BaB2O4 (space group Aea2) by r²SCAN → calculated band gap 5.28 eV; vs measured: BaB2O4 (β, R3c): band gap 6.2 eV
U2GeN2 (space group P-3m1) by GGA-PBE → calculated band gap 0.00 eV
Ta5Os3B4 (space group Pmmm) by GGA-PBE → calculated band gap 0.00 eV
BaInSiF (space group P4/nmm) by HSE → calculated band gap 0.00 eV
FeNi4P (space group C2/m) by r²SCAN → calculated band gap 0.00 eV
RaCaI4 (space group P2/c) by HSEsol → calculated band gap 4.63 eV
MnPO4·6H2O (space group P1) by r²SCAN → calculated band gap 0.79 eV
Ti3Pt4Ge4 (space group P-43m) by r²SCAN → calculated band gap 0.00 eV
Li3AlP2 (space group Ibam) by HSE → calculated band gap 2.14 eV; vs measured: Li3AlP2 (orthorhombic, Cmce): band gap 2.75 eV (approximate value)
Sr3Fe2O5(OH)2 (space group Cmmm) by r2SCAN+rVV10 → calculated band gap 1.67 eV
KNbSe3 (space group Pna21) by HSE → calculated band gap 0.10 eV
UOsB4 (space group Pbam) by r²SCAN → calculated band gap 0.00 eV
Na6Mn5S8 (space group C2) by r²SCAN → calculated band gap 2.30 eV
K3Au3Bi2 (space group C2/m) by HSE → calculated band gap 1.22 eV
Li2TiGeO5 (space group Aem2) by HSE → calculated band gap 5.53 eV
ZrSeS2 (space group Pnma) by HSE → calculated band gap 1.84 eV
GeI3Cl (space group R3m) by r2SCAN+rVV10 → calculated band gap 1.34 eV
Ti2Nb2Sn (space group R-3m) by r²SCAN → calculated band gap 0.00 eV
Ca3BN3 (space group P4/mmm) by r²SCAN → calculated band gap 0.88 eV
Ba2Ni3Si3P6 (space group R32) by r²SCAN → calculated band gap 0.00 eV
La2O2S (space group Pnnm) by r²SCAN → calculated band gap 3.26 eV
Ba2B2O3F4 (space group R32) by HSE → calculated band gap 7.97 eV
MgZn2Be2Se5 (space group C2) by r2SCANh → calculated band gap 3.69 eV
Si(TeO3)2 (space group P2_1) by HSE → calculated band gap 4.67 eV